CdHgZn2Te3Se in Pm / HSE12 (remark: doubtful: it includes the strain energy of another functional's geometry) / ΔH_mix relative to CdHgZn2Te4 (Pm) and CdHgZn2Se4 (Pm) -2.410 meV atom⁻¹